{"compound": "Li₂Au₂Ni", "space_group": "P4/mmm", "system": "periodic 1/1 multilayer", "method": "PBEsol", "formation energy [eV per atom]": -0.24}
{"compound": "ordered ZnS₀.₅Se₀.₂₅Te₀.₂₅", "space_group": "P4̄m2", "method": "HSE06", "formation energy [eV per atom]": -0.80}
{"compound": "VSi₂", "space_group": "I4/mmm", "method": "r2SCAN", "formation energy [eV per atom]": -0.38, "measured": "VSi2 (P6222): formation enthalpy = -125.52 kJ/mol, or -0.43364 eV/atom (298 K)"}
{"compound": "Eu2Li2Te2HF", "space_group": "P-4m2", "system": "1 + 1 superlattice", "method": "r2SCAN", "formation energy [eV per atom]": -1.86}